An O vacancy (charge +1; the missing O was bonded to 4 Zn; nearest metals Zn at 1.9 Å, Zn at 2.1 Å, Zn at 2.3 Å, Zn at 3.1 Å and In at 3.5 Å) in amorphous InGaZnO_x (In/Ga/Zn molar ratio 1/1/4) was studied in HSE06 on r²SCAN geometries (remark: not checked against measurements; a learned potential made the glass; this form is never the stable one in HSE06), where its root-mean-square width of the entire electron spin resonance spectrum arising from indium, gallium and hydrogen hyperfine interactions equals 5.9 mT, its residual In, Ga and H hyperfine-induced ESR width without the dominant nucleus (SD of the full spectrum about its centre) equals 1.8 mT and its spin participation ratio (as a fraction of a cell of about 160 atoms) equals 0.054. Within DFT-r2SCAN, a Zn atom (bonded to 4 O; 3.42 Å from the defect) at an O vacancy holding one H (charge -1; as H on metal; the missing O was bonded to 1 In and 2 Ga; nearest metals Ga at 1.6 Å, In at 2.1 Å, Ga at 2.5 Å, Zn at 3.4 Å and In at 3.5 Å) in InGaZnO$_4$ (amorphous, low density, 5.53 g/cm³) (remark: such values missed their lab check; a learned potential made the glass; metals trap two of the electrons, and in HSE06 such forms are almost never as stable as charge +1; includes a lasting rearrangement of the glass) is found to have an electric quadrupole interaction constant C_Q(⁶⁷Zn) of 14.5 MHz and an asymmetry parameter η of the electric field gradient tensor of 0.34. An O atom (bonded to 1 Ga and 2 Zn; to 2 Ga and 1 Zn without the defect; 3.40 Å from the defect) at interstitial H (charge +1; as a hydroxyl; nearest metals Ga at 2.4 Å, Ga at 2.4 Å, Ga at 2.7 Å, Ga at 2.8 Å and Ga at 3.2 Å) in amorphous InGaZnO_x (In/Ga/Zn molar ratio 1/2/1) was studied in HSE06 on r²SCAN geometries (remark: such values missed their lab check; a learned potential made the glass; includes a lasting rearrangement of the glass), where its oxygen-17 quadrupolar coupling C_Q equals -3.18 MHz. The band of the symmetric C-H stretch of CH3 bonded to Si (9 modes per cell) on amorphous SiO$_2$ with 2.1 OSiMe3/nm² and 2.1 OH/nm² (simulation cell of 1.5 nm²) was studied in r²SCAN+rVV10 (remark: such values missed their lab check in r2SCAN+rVV10; one small patch, and a learned potential made the glass), where its harmonic wavenumber of the lowest mode in the band equals 3009 1/cm and its highest harmonic frequency in the band equals 3016 1/cm. Within DFT-HSE06, Al$_{i}$ in ZB InP (atoms exchanged with reservoirs of the pure elements) (remark: a lower state may be missing; not checked against measurements) is found to have an energy of defect formation with the Fermi level at the gap centre of 1.79 eV, a favored charge state for the Fermi level at the gap center of 3 e, an E$_{form}$ at the VBM (q = +3) of -0.33 eV, an E$_{form}$ at the VBM (q = +2) of 0.45 eV and an E$_{form}$ at the VBM (q = +1) of 1.61 eV. the decomposition of surface-bound CH$_3$CHC to surface-bound CH$_2$CHC and hydrogen adatom on Ru(0001) was studied in rev-vdW-DF2 (remark: this method missed its lab check), where its energy barrier for the surface reaction from the adsorbed initial state equals 0.68 eV. Within RPBE//rev-vdW-DF2, Al–Cl bond cleavage in adsorbed AlCl on Ir(111), leaving Al* and Cl* is found to have an energy barrier for the surface reaction from the adsorbed initial state of 1.66 eV and an E$_a$,app (from the gas-phase reactant) of -1.44 eV. Within HSE06 on r²SCAN geometries, O_i at the Lomer dislocation in Si in Fd-3m (Burgers vector 1/2⟨110⟩, line along ⟨110⟩, glide plane (001), core structure: 5/7 ring, one defect per 15.4 Å of line) (remark: the same calculation in r2SCAN missed its lab check; the crystal between the cell's cores is strongly sheared) is found to have a binding energy to the dislocation (positive = attractive) at a Fermi level 0.23 eV above the VBM of 1.53 eV and a binding energy to the dislocation (positive = attractive) at a Fermi level 0.93 eV above the VBM of 1.53 eV. Rh$_{Al}$ in alpha-Al$_2$O$_3$ (total magnetic moment 1 μB for q = -3 and 0 μB for q = -4) was studied in HISS (remark: one charge is never the lowest (negative U); an unsure charge correction; such values missed their lab check), where its emission linewidth at 0 K for hole capture by the -4 charge state equals 0.62 eV. Rh on Zr's site in monoclinic ZrO2 in P21/c (net spin 1 μB at charge -4 and 0 μB at charge -5, in a metastable form at charge -4) was studied in DD-r²SCAN (remark: one charge is never the lowest (negative U); it has rearranged away from the named sites; a lower electronic state was found; such values missed their lab check), where its E$_{rel}$ (q = -4, from the q = -5 geometry) equals 1.09 eV and its E$_{rel}$ (q = -5, from the q = -4 geometry) equals 1.82 eV. the gas-phase dissociative electron attachment e⁻ + Pd(allyl)(NH2) → Pd(allyl) + NH2⁻ was studied in CCSD(T)//ωB97X-D3(BJ) (remark: not checked against measurements), where its reaction threshold energy from thermochemistry at 0 K equals 2.41 eV. Within RPBE on r²SCAN geometries, Cu diffusion by exchange with a vacancy in MoSi$_2$ (molybdenum silicide) in I4/mmm (on the Mo sublattice, in a pair with one Mo vacancy) (remark: not checked against measurements; an upper bound; activation energies built on it missed their lab check) is found to have a barrier to migration parallel to the (001) plane of 5.84 eV, an upper bound on the 3D migration barrier of 6.39 eV and a highest saddle-point energy for solute jumps, relative to the most stable solute–vacancy pair of 2.37 eV. The O$_{i}$–O$_{i}$ pair in beta-Si$_3$N$_4$ in P6$_3$/m (charge -1, spin 1/2, about C1 symmetry, nucleus: Si with 4 N at 1.72 to 1.74 Å, 2.61 Å from the atom with the most spin) was studied in DD-PBE0 on HSE06 geometries, where its local spin population from Voronoi analysis equals 0.022 electrons. Within PBE0-D3(BJ), the gas-phase reaction Ge(NEtMe)2 → Ge(NEtMe) + NEtMe (remark: not checked against measurements) is found to have a reaction enthalpy for bond cleavage at 298 K of 272.9 kJ mol⁻¹ and a reaction entropy ΔS$_r$ (298 K, 1 bar) of 211 J/(mol K). initially bare Mo(110), after adsorbing 7.2 S per nm² (0.84 nm² cell) was studied in r²SCAN+rVV10 (remark: this method missed its lab check on level shifts), where its Φ equals 5.17 eV and its shift in work function (ΔΦ) caused by the surface modification equals 0.51 eV. Within harmonic transition-state theory on r²SCAN+rVV10//rev-vdW-DF2, cleavage of fluorine from surface-bound SiFI, with SiI and F both staying adsorbed, on NbSi$_2$(10-12) terminated by silicon (remark: the same calculation in rev-vdW-DF2 missed its lab check on barriers; the surface itself rearranges) is found to have a log10 of the rate constant of the forward reaction in s⁻¹ at 200 °C of 7.0, a log10 of the rate constant of the forward reaction in s⁻¹ at 300 °C of 8.0 and a log10 of the rate constant of the forward reaction in s⁻¹ at 400 °C of 8.6.